DFT results

HISS predicts that trigonal PdTl2F6 (palladium thallium fluoride) (No. 164) has an electron band mass of 2.29 m₀.
PBEsol+D3(BJ) predicts that orthorhombic Cd3MgTe2Se2 (No. 35) has an electron band mass of 0.10 m₀.
DFT (PBEsol) predicts that trigonal Mg2Ba2AsPH2 (No. 157) has an electron band mass of 0.29 m₀.
SG4 gives SrAu2SiTe3Se (P1) an electron band mass of 0.48 m₀.
DFT (PBEsol) gives monoclinic Sc2SiGeO7 (No. 4) an electron band mass of 2.64 m₀.
rev-vdW-DF2 gives Al2B4N5P (R3) an electron band mass of 0.72 m₀.
SCAN+rVV10 predicts that Sr2ScBiO6 (R-3) has an electron band mass of 0.62 m₀.
r2SCAN meta-GGA gives tetragonal Sr2GeO4 (No. 139) an electron band mass of 0.41 m₀.
DFT-LDA predicts that AcScTeO6 (P312) has an electron band mass of 0.51 m₀.
DFT (PBEsol) predicts that Ca3Hf2SnN6 (C2/m) has an electron band mass of 0.36 m₀.
r²SCAN+D4 gives CsRbAuP (Ama2) (remark: doubtful) an electron band mass of 0.46 m₀.
r²SCAN+D3(BJ) predicts that monoclinic Ga4TeSe2S (No. 6) has an electron band mass of 0.25 m₀.
DFT (PBEsol) gives monoclinic Mg2V2O7 (magnesium vanadium oxide) (No. 12) (remark: doubtful) an electron band mass of 2.25 m₀.
rVV10 gives a sheet of monoclinic CdPb2O2I2 (No. 12) (2-layer-thick film) an electron band mass of 0.40 m₀.
mBEEF predicts that rhombohedral Rb2AuCl (rubidium gold chloride) (No. 166) has an electron band mass of 0.50 m₀.
r2SCAN meta-GGA predicts that trigonal RbK2I3 (rubidium potassium iodide) (No. 164) has an electron band mass of 0.34 m₀.
rVV10 predicts that Y2CI2 (R-3m) has an electron band mass of 0.47 m₀.
DFT-LDA gives In3GaSe4 (Pm) (remark: doubtful: the gap is so narrow that the bands may be inverted) an electron band mass of 0.06 m₀.
r²SCAN+D3(BJ) gives a sheet of HfS2 (R-3m) (4 layers) an electron band mass of 0.45 m₀.
DFT (PBEsol) gives monoclinic Ti3ZrSi4O16 (No. 5) (remark: doubtful: it relaxed to a cell whose proportions differ from the given one's by over 8%) an electron band mass of 4.25 m₀.
DFT (PBEsol) predicts that trigonal Al2ScB3N6 (No. 157) has an electron band mass of 0.82 m₀.
rVV10 predicts that monoclinic Bi3SbS2Se4 (No. 6) has an electron band mass of 0.18 m₀.
r²SCAN+D3(BJ) predicts that monoclinic Sn2HfS2Se4 (No. 12) has an electron band mass of 0.69 m₀.
HSE12 gives tetragonal SnMg2SiAs4 (No. 82) an electron band mass of 0.15 m₀.
HSE06+D3(BJ) gives AlGaS2I2 (Pc) an electron band mass of 0.46 m₀.
DFT-LDA predicts that tetragonal BaSr3Bi2S (barium strontium bismuth sulfide) (No. 107) has an electron band mass of 0.22 m₀.
sX-LDA gives monoclinic Zn2Cu4SiGeS8 (No. 5) an electron band mass of 0.27 m₀.
MVS predicts that rhombohedral ZnCaAsCl (No. 166) has an electron band mass of 0.38 m₀.
r2SCAN meta-GGA gives a sheet of monoclinic Tl2HfSe3 (thallium hafnium selenide) (No. 11) (2-layer-thick film) an electron band mass of 0.52 m₀.
DFT-LDA gives SnHgS2 (P-3m1) (remark: doubtful: the gap is so narrow that the bands may be inverted) an electron band mass of 0.30 m₀.
r2SCAN meta-GGA predicts that orthorhombic ordered Ga0.75Al0.25As (No. 42) has an electron band mass of 0.08 m₀.
DFT (PBEsol) predicts that Ba2PI (R-3m) has an electron band mass of 0.44 m₀.